{"compound": "MgIr7", "space_group": "Fm-3m", "method": "r²SCAN", "enthalpy of formation [eV atom⁻¹]": -0.2}
{"compound": "Mn(IO3)2", "space_group": "P21", "method": "r²SCAN", "NN I–O separation [angstrom]": 1.82, "NN Mn–O separation [angstrom]": 2.12}
{"compound": "Sc6CoRh2", "space_group": "Fmmm", "method": "r²SCAN", "plasma frequency ωp [eV]": 2.56, "√⟨v_F²⟩ [×10⁵ m/s]": 2.73, "λ × ρ0 [×10⁻¹⁶ Ω m²]": 23.0, "ωp,min [eV]": 2.37, "maximum plasma frequency [eV]": 2.81, "resistivity–mean free path product along the best axis [×10⁻¹⁶ Ω m²]": 21.2}
{"compound": "PaHSeI", "space_group": "R3m", "method": "r2SCAN+rVV10", "density of states at the Fermi energy [per eV per atom]": 0.47}
{"compound": "Cs2LiScSb2", "space_group": "Ibam", "method": "r2SCAN+rVV10", "calculated minimum direct band gap with spin-orbit coupling [eV]": 1.22}
{"compound": "francisite-type BiCu3O2(SeO3)2Br", "method": "r2SCAN+U+rVV10", "energy above the convex hull [meV/atom]": 0.0, "theoretical density [g/cm3]": 5.75, "formation energy per atom including spin-orbit coupling [eV atom⁻¹]": -0.949}
{"compound": "Y2IrPt3Ge4", "space_group": "P-4m2", "method": "r²SCAN", "Ge 4s electron count per atom (filled states)": 1.4, "germanium 4s band centre (filled states only, Fermi level at zero) [eV]": -9.54, "Ge 4p electron count per atom (filled states)": 2.9, "germanium 4p band centre (filled states only, Fermi level at zero) [eV]": -4.30}
{"compound": "Nd3Si2S8Br", "space_group": "C2/c", "method": "r²SCAN", "NN Si–S separation [angstrom]": 2.11, "NN Nd–S separation [angstrom]": 2.89, "NN Nd–Br separation [angstrom]": 3.06}
{"compound": "ZrCoC", "space_group": "P-62m", "method": "r²SCAN", "volume per atom [Å^3/atom]": 11}
{"compound": "Mn3FeGe2", "space_group": "Ibam", "method": "r²SCAN", "density of states at the Fermi energy [per eV per atom]": 0.70}
{"compound": "Mg3HfPt4", "space_group": "Pmma", "method": "r²SCAN", "real part of the dielectric function at 633 nm": -8.1, "ε″(633 nm)": 20}
{"compound": "Bi2ZnTiO6", "space_group": "P4mm", "method": "r2SCAN shifted to the HSE06 gap + spin-orbit coupling", "refractive index extrapolated to infinite wavelength": 2.42, "optical dielectric constant": 5.84, "optical constant n at 589 nm": 2.56, "Δn (long-wavelength limit)": 0.166, "optical anisotropy Δn (589 nm)": 0.228, "optical absorption edge at 1 μm⁻¹ (direct transitions only) [eV]": 3.00}